{"compound": "Al(111) (clean surface)", "system": "F atom (in F5W; bonded to W; one of 3 alike) of reacted WF6 (split into F5W (on Al) and F (on Al)), adsorbed at an areal density of 0.91/nm²", "method": "PBEsol ΔSCF on r2SCAN+rVV10 geometries", "remark": "its lab check passed, but had no case like this; other products may be lower", "core-level F 1s binding energy (from the Fermi level, calibrated to one measured line) [eV]": 684.38}
{"compound": "fluorinated monoclinic HfO2(-111), with 18.3 F per nm²", "system": "surface F atom (bonded to Hf; 0.5 Å below the adsorbate-free surface's top heavy atom) beside intact adsorbed acetic acid, coverage 0.76 per nm²", "method": "HSE06 ΔSCF on r2SCAN+rVV10 geometries", "remark": "its lab check passed, but had no case like this; the surface is metastable, as it has a lower form; a bond of the surface opens", "core-level F 1s binding energy (from the vacuum level of the adsorbate-free surface, calibrated to one measured line) [eV]": 691.16}
{"compound": "a-Al₂O₃ (7.2 OH/nm²)", "system": "F atom (in F5Mo; bonded to Mo; accepting 2 H bonds from O) of reacted MoF6 (split into F5MoO (with O from the slab, with no bond to the surface) and F (on Al)), adsorbed at an areal density of 0.90/nm²", "method": "PBEsol ΔSCF on r2SCAN+rVV10 geometries", "remark": "its lab check passed, but had no case like this; one small patch, and a learned potential made the glass; the surface is metastable, as it has a lower form; includes a rearrangement of the slab; other products may be lower", "core-level F 1s binding energy (from the vacuum level of the adsorbate-free surface, calibrated to one measured line) [eV]": 689.72}
{"compound": "SiO₂/4H-SiC (polar faces, model 4)", "system": "added F atom (bonded to 1 C at 1.39 Å; 0.5 Å into the amorphous SiO2 from the interface at the Si face (0001) of 4H-SiC) at a C dangling bond (backed by three C, a C on a Si site of the top layer) with added F (charge 0; 0.2 Å into the 4H-SiC from the interface at the Si face (0001) of 4H-SiC) in a stack", "method": "r2SCAN ΔSCF on HSE06 geometries", "remark": "atoms' shifts narrowly missed their lab check; one small model of the interface", "core-level F 1s binding energy (from the valence band maximum of 4H-SiC, calibrated to one measured line) [eV]": 684.53}
{"compound": "(2×1)-reconstructed Si(100) surface with each dimer atom capped by one F", "system": "surface F atom (bonded to Si, and to Al of the adsorbate; level with the adsorbate-free surface's top heavy atom) beside reacted AlMe3 (split into C2H6AlF (with F from the slab, on F) and CH3 (on Si)), adsorbed at an areal density of 0.85/nm²", "method": "HSE06 ΔSCF on r2SCAN+rVV10 geometries", "remark": "its lab check passed, but had no case like this; other products may be lower", "core-level F 1s binding energy (from the vacuum level of the adsorbate-free surface, calibrated to one measured line) [eV]": 692.91}
{"compound": "amorphous Si₃N₄ surface with 4.3 NH₂ and 4.3 NH groups per nm²", "system": "F atom (bonded to Hf; accepting an H bond from N; F-Hf 1.98 Å; one of 3 alike) of intact adsorbed HfF4, adsorbed at an areal density of 0.86/nm²", "method": "PBEsol ΔSCF on r2SCAN+rVV10 geometries", "remark": "its lab check passed, but had no case like this; one small patch, and a learned potential made the glass; the surface is metastable, as it has a lower form", "core-level F 1s binding energy (from the vacuum level of the adsorbate-free surface, calibrated to one measured line) [eV]": 688.40}
{"compound": "Cu(111) (clean surface)", "system": "F atom (bonded to Al, and to Cu of the surface) of intact adsorbed AlMe2F, adsorbed at an areal density of 1.14/nm²", "method": "RPBE ΔSCF on r2SCAN+rVV10 geometries", "remark": "its lab check passed, but had no case like this", "core-level F 1s binding energy (from the Fermi level, calibrated to one measured line) [eV]": 684.15}
{"compound": "a-SiO₂ (4.1 OH/nm²)", "system": "F atom (in BF2; bonded to B; one of 2 alike) of reacted BF3 (split into BF2 (on O) and F (on Si)), adsorbed at an areal density of 0.69/nm²", "method": "HSE06 ΔSCF on r2SCAN+rVV10 geometries", "remark": "its lab check passed, but had no case like this; one small patch, and a learned potential made the glass; the surface is metastable, as it has a lower form; other products may be lower", "core-level F 1s binding energy (from the vacuum level of the adsorbate-free surface, calibrated to one measured line) [eV]": 693.12}
{"compound": "Ru(0001) (clean surface)", "system": "F atom (bonded to 3 Ru of the surface; one of 2 alike) of reacted XeF2 (split into Xe (on Ru) and 2 × F (on Ru)), adsorbed at an areal density of 0.99/nm²", "method": "PBEsol ΔSCF on r2SCAN+rVV10 geometries", "remark": "its lab check passed, but had no case like this; other products may be lower", "core-level F 1s binding energy (from the Fermi level, calibrated to one measured line) [eV]": 683.29}
{"compound": "bare Ir(111)", "system": "F atom (in F3S; bonded to S; one of 3 alike) of reacted SF4 (split into F3S (on Ir) and F (on Ir)), coverage 0.98 per nm²", "method": "RPBE ΔSCF on r2SCAN+rVV10 geometries", "remark": "its lab check passed, but had no case like this; other products may be lower", "core-level F 1s binding energy (from the Fermi level, calibrated to one measured line) [eV]": 684.12}
{"compound": "AlN(10-10), with one F on each top Al and one H on each top N", "system": "surface F atom (bonded to Al, and to Hf of the adsorbate; level with the adsorbate-free surface's top heavy atom; one of 2 alike) beside intact adsorbed HfCl4, coverage 1.08 per nm²", "method": "PBEsol ΔSCF on r2SCAN+rVV10 geometries", "remark": "its lab check passed, but had no case like this", "core-level F 1s binding energy (from the vacuum level of the adsorbate-free surface, calibrated to one measured line) [eV]": 692.18}
{"compound": "clean RuAl(110)", "system": "F atom (bonded to Al and Ru of the surface) of adsorbed atomic F, adsorbed at an areal density of 1.00/nm²", "method": "RPBE ΔSCF on r2SCAN+rVV10 geometries", "remark": "its lab check passed, but had no case like this", "core-level F 1s binding energy (from the Fermi level, calibrated to one measured line) [eV]": 684.19}
{"compound": "W(110) (clean surface)", "system": "F atom (in F3Si; bonded to Si, and to W of the surface; one of 2 alike) of reacted SiF4 (split into F3Si (on W) and F (on W)), adsorbed at an areal density of 0.88/nm²", "method": "PBEsol ΔSCF on r2SCAN+rVV10 geometries", "remark": "its lab check passed, but had no case like this; other products may be lower", "core-level F 1s binding energy (from the Fermi level, calibrated to one measured line) [eV]": 685.78}
{"compound": "bare Rh(111)", "system": "F atom (bonded to S; one of 2 alike) of intact adsorbed SF4, coverage 1.01 per nm²", "method": "r2SCAN ΔSCF on r2SCAN+rVV10 geometries", "remark": "its lab check passed, but had no case like this", "core-level F 1s binding energy (from the Fermi level, calibrated to one measured line) [eV]": 684.77}
{"compound": "SiO₂/Si(001) (model 3)", "system": "added F atom (bonded to 1 Si at 1.60 Å; 2.0 Å into the amorphous SiO2 from the interface) at a regular Si-Si bond with added F (charge -1; 0.4 Å into the Si from the interface) in a stack", "method": "PBEsol ΔSCF on HSE06 geometries", "remark": "atoms' shifts narrowly missed their lab check; one small model of the interface; the passivant doesn't stay bonded at the defect; the named bond stays whole, and another breaks", "core-level F 1s binding energy (from the valence band maximum of Si, calibrated to one measured line) [eV]": 685.70}
{"compound": "a-InGaZnO₄ (6.9 OH/nm²)", "system": "F atom (bonded to Ga of the surface; accepting an H bond from O) of reacted HF (split into F (on Ga) and H (on O)), adsorbed at an areal density of 0.86/nm²", "method": "r2SCAN ΔSCF on r2SCAN+rVV10 geometries", "remark": "its lab check passed, but had no case like this; one small patch, and a learned potential made the glass; the surface is metastable, as it has a lower form; other products may be lower", "core-level F 1s binding energy (from the vacuum level of the adsorbate-free surface, calibrated to one measured line) [eV]": 689.21}
{"compound": "TiN(001)–amorphous HfO₂–TiN(001) junction with O added at an areal density of 5.2 nm⁻²", "system": "added F atom (bonded to 5 Ti at 2.17 to 2.38 Å; 2.3 Å into the electrode from the electrode's outer plane) at interstitial F (2.3 Å into the electrode from the electrode's outer plane) in a stack", "method": "LAK ΔSCF on r2SCAN geometries", "remark": "atoms' shifts narrowly missed their lab check; one small model of the interface; the stack has a lower, rebuilt form; includes a wider rearrangement of the stack; atoms move off their sites; a lower structure may be missing", "core-level F 1s binding energy (from the Fermi level, calibrated to one measured line) [eV]": 686.62}
{"compound": "clean NiAl(110)", "system": "F atom (bonded to Al of the surface) of adsorbed atomic F, adsorbed at an areal density of 1.08/nm²", "method": "RPBE ΔSCF on r2SCAN+rVV10 geometries", "remark": "its lab check passed, but had no case like this", "core-level F 1s binding energy (from the Fermi level, calibrated to one measured line) [eV]": 683.25}
{"compound": "bare cubic TaN(100), distorted", "system": "F atom (in F2S; bonded to S; one of 2 alike) of reacted SF6 (split into F2S (on Ta) and 4 × F (on Ta)), coverage 0.65 per nm²", "method": "PBEsol ΔSCF on r2SCAN+rVV10 geometries", "remark": "its lab check passed, but had no case like this; the thin slab distorts; the surface is metastable, as it has a lower form; the slab is probably too thin, so it may be 0.4 eV off; other products may be lower", "core-level F 1s binding energy (from the Fermi level, calibrated to one measured line) [eV]": 686.02}
{"compound": "gaseous niobium pentafluoride (NbF5)", "system": "F atom (bonded to Nb; F-Nb 1.87 Å; one of 2 alike), single molecule in vacuum", "method": "r2SCAN ΔSCF on r2SCAN+rVV10 geometries", "remark": "its lab check passed, but lacked some of these elements", "core-level F 1s binding energy (from the vacuum level, calibrated to one measured line) [eV]": 692.44, "core-level F 1s binding-energy shift (relative to F bonded to H in gaseous HF) [eV]": -1.87, "initial-state part of the F 1s shift (relative to F bonded to H in gaseous HF) [eV]": 0.52, "final-state (screening) part of the F 1s shift (relative to F bonded to H in gaseous HF) [eV]": -2.39}
{"compound": "hydroxyl-covered monoclinic ZrO₂(1̄11) with a bridging OH density of 4.5 × 10¹⁴ cm⁻²", "system": "F atom (in C2F3O2; bonded to C; one of 2 alike) of reacted CF3COOH (split into C2F3O2 (on Zr) and H (on O)), adsorbed at an areal density of 0.75/nm²", "method": "r2SCAN ΔSCF on r2SCAN+rVV10 geometries", "remark": "its lab check passed, but had no case like this; other products may be lower", "core-level F 1s binding energy (from the vacuum level of the adsorbate-free surface, calibrated to one measured line) [eV]": 693.53}
{"compound": "fully oxygen-covered TiN(111), with the O adatoms extending the N sublattice and a third of them carrying H", "system": "F atom (bonded to Hf) of intact adsorbed HfF4, adsorbed at an areal density of 1.08/nm²", "method": "r2SCAN ΔSCF on r2SCAN+rVV10 geometries", "remark": "its lab check passed, but had no case like this; an idealized termination; the hole is probably overscreened in this small cell; a charge-transfer final state, so the main line may lie higher", "core-level F 1s binding energy (from the Fermi level, calibrated to one measured line) [eV]": 685.33}
{"compound": "bare C54-TiSi2(001)", "system": "F atom (bonded to C, and to Ti of the surface) of intact adsorbed CHF3, coverage 0.64 per nm²", "method": "PBEsol ΔSCF on r2SCAN+rVV10 geometries", "remark": "its lab check passed, but had no case like this; the thin slab distorts; the surface is metastable, as it has a lower form", "core-level F 1s binding energy (from the Fermi level, calibrated to one measured line) [eV]": 688.65}
{"compound": "fluorinated wurtzite ZnO(10-10), with 11.9 F per nm²", "system": "surface F atom (bonded to 3 Zn; 1.9 Å below the surface's top heavy atom; one of 4 alike)", "method": "r2SCAN ΔSCF on r2SCAN+rVV10 geometries", "remark": "its lab check passed, but had no case like this; the surface is metastable, as it has a lower form", "core-level F 1s binding energy (from the vacuum level, calibrated to one measured line) [eV]": 691.98}